Simulation summary

a-InGaZnO4 obtained at a quenching rate of 270 K ps⁻¹, In atom (neighbours O at 2.07, 2.09, 2.09 and 2.10 Å; nearest metal Ga at 3.17 Å; 2.27 Å from the defect) at an O vacancy (charge +1; the missing O was bonded to 2 In and 1 Ga; nearest metals Ga at 2.0 Å, In at 2.3 Å, In at 2.6 Å, Zn at 2.8 Å and In at 3.1 Å); HSE06 on r2SCAN geometries (remark: a learned potential made the glass; this form is never the stable one in HSE06); net s spin on the atom (in its PAW sphere): 0.036 electrons; net p spin on the atom (in its PAW sphere): 0.035 electrons; net d spin on the atom (in its PAW sphere): 0.009 electrons